Computed values

Calculations on a sheet of CdI2-type MgI2 in P-3m1 (3 layers) with PBE+D3(BJ) yield an average distance from each atom to its closest neighbor of 2.914 angstrom, an out-of-plane distance between the outermost atoms of 17.04 angstrom and a mean interlayer spacing ⟨d⟩ of 6.840 angstrom.